DFT results

Ir(111), with a quarter layer of O in fcc hollows (2×2), C atom (bonded to 3 H and C) of intact adsorbed (1,3-cyclohexadiene)(methylcyclopentadienyl)iridium, coverage 0.98 per nm² | r²SCAN ΔSCF on r²SCAN+rVV10 geometries (remark: not checked against measurements) | initial-state part of the C 1s shift (relative to C bonded to 3 H and C in gaseous Ir(MeCp)(chd), after adding the adsorbate-free surface's work function) 2.09 eV
clean Ru(0001), C atom (in C2H5Zn; bonded to 3 H and C) of the adsorbed product of the step ZnEt2 → ZnEt* + Et*, θ = 0.99 nm⁻² | r²SCAN ΔSCF on r²SCAN+rVV10 geometries (remark: not checked against measurements; the product may have lower forms) | initial-state part of the C 1s shift (relative to C bonded to 3 H and C in gaseous ZnEt2, after adding the adsorbate-free surface's work function) 0.53 eV
clean Co(0001), C atom (in C4H10Al; bonded to 2 H, C and Al; C-C 1.53 Å, C-Al 1.98 Å) of reacted AlEt3 (split into C4H10Al (on Co) and C2H5 (on Co)), θ = 1.19 nm⁻² | r²SCAN ΔSCF on r²SCAN+rVV10 geometries (remark: not checked against measurements; other products may be lower) | initial-state part of the C 1s shift (relative to C bonded to 2 H, C and Al in gaseous AlEt3, after adding the adsorbate-free surface's work function) 1.10 eV
bare NiSi (010) substrate (Pnma axes, b < a, c), C atom (in C6H18N3Si; bonded to 3 H and N; one of 6 alike) of reacted SiH(NMe2)3 (split into C6H18N3Si (on Si) and H (on Ni)), θ = 0.89 nm⁻² | r²SCAN ΔSCF on r²SCAN+rVV10 geometries (remark: not checked against measurements; the thin slab distorts; the surface is metastable, as it has a lower form; other products may be lower) | initial-state part of the C 1s shift (relative to C bonded to 3 H and N in gaseous SiH(NMe2)3, after adding the adsorbate-free surface's work function) 1.73 eV
SiO$_2$ on polar 4H-SiC surfaces, C atom (bonded to 1 C at 1.30 Å and 2 Si at 1.83 Å; bonded to the added C; 6.1 Å into the 4H-SiC from the interface at the C face (000-1) of 4H-SiC) at interstitial C (charge +1; spin moment 1 μB; 5.3 Å into the 4H-SiC from the interface at the C face (000-1) of 4H-SiC) in a stack | PBEsol ΔSCF on HSE06 geometries (remark: atoms' shifts narrowly missed their lab check; one small model of the interface) | contribution of initial-state effects to the carbon 1s XPS shift compared with the same atom without the defect 1.46 eV
amorphous Al$_2$O$_3$ with a surface OH density of 7.2 nm⁻², C atom (bonded to H, N and C; one of 2 alike) of intact adsorbed pyridine, θ = 0.90 nm⁻² | r²SCAN ΔSCF on r²SCAN+rVV10 geometries (remark: not checked against measurements; one small patch, and a learned potential made the glass; the surface is metastable, as it has a lower form) | initial-state part of the C 1s shift (relative to C bonded to H, N and C in gaseous pyridine) 1.23 eV
clean Mo(110), C atom (bonded to H, 2 C and Hf; one of 10 alike) of intact adsorbed HfCp2Cl2, θ = 0.89 nm⁻² | r²SCAN ΔSCF on r²SCAN+rVV10 geometries (remark: not checked against measurements; at best metastable, as a reacted form is lower) | initial-state part of the C 1s shift (relative to C bonded to H, 2 C and Hf in gaseous HfCp2Cl2, after adding the adsorbate-free surface's work function) 1.29 eV
α-cristobalite SiO$_2$(101) slab with single (Q3) silanols at a coverage of 4.9 nm⁻², C atom (in a molecule with no bond to the surface; bonded to O and 2 C; one of 2 alike) of intact adsorbed hexafluoroacetylacetone (enol), θ = 0.61 nm⁻² | r²SCAN ΔSCF on r²SCAN+rVV10 geometries (remark: not checked against measurements) | initial-state part of the C 1s shift (relative to C bonded to O and 2 C in gaseous Hhfac, 1.31, 1.36 and 1.52 Å from its heavy neighbours) 0.65 eV
bare W(110), C atom (in C4H10Ga; bonded to 3 H and C; C-C 1.53 Å) of reacted GaEt3 (split into C4H10Ga (on W) and C2H5 (on W)), coverage 0.88 per nm² | r²SCAN ΔSCF on r²SCAN+rVV10 geometries (remark: not checked against measurements; other products may be lower) | initial-state part of the C 1s shift (relative to C bonded to 3 H and C in gaseous GaEt3, after adding the adsorbate-free surface's work function) 0.99 eV
OH/H-terminated Si(100)-(2×1) (one of each per dimer, all OH on the same side of the dimer row), C atom (in C5H2F6O2; bonded to 3 F and C; one of 2 alike) of reacted hexafluoroacetylacetone (enol) (inserted into a surface Si-Si bond), θ = 0.85 nm⁻² | r²SCAN ΔSCF on r²SCAN+rVV10 geometries (remark: not checked against measurements; other products may be lower) | initial-state part of the C 1s shift (relative to C bonded to 3 F and C in gaseous Hhfac, 1.34, 1.34, 1.34 and 1.52 Å from its heavy neighbours) -0.95 eV
HfO$_2$($\bar{1}$11) (monoclinic, hydroxylated, 2.3 terminal OH nm⁻² + 2.3 bridging OH nm⁻²), C atom (bonded to H and 2 O) of intact adsorbed HCOOH, θ = 0.76 nm⁻² | r²SCAN ΔSCF on r²SCAN+rVV10 geometries (remark: not checked against measurements; at best metastable, as a reacted form is lower) | initial-state part of the C 1s shift (relative to C bonded to H and 2 O in gaseous HCOOH) 0.79 eV
bare NiAl(110), C atom (bonded to 2 H, N and C) of intact adsorbed HNEtMe, coverage 1.08 per nm² | r²SCAN ΔSCF on r²SCAN+rVV10 geometries (remark: not checked against measurements) | initial-state part of the C 1s shift (relative to C bonded to 2 H, N and C in gaseous HNEtMe, after adding the adsorbate-free surface's work function) 1.74 eV